First-principles data

Calculations on tetragonal FeCu (P4/mmm, #123) with DFT-PBEsol (remark: doubtful) yield a mean distance to the nearest neighbour of 2.460 Å and a lattice constant c of 3.726 Å.
Calculations on orthorhombic Ta5C6 (Cmmm, #65) with DFT-r2SCAN yield a mean distance to the nearest neighbour of 2.015 Å, a lattice constant a of 3.080 Å, a lattice constant c of 3.023 Å and a mean distance from the C site to its first shell of neighbours of 2.101 Å.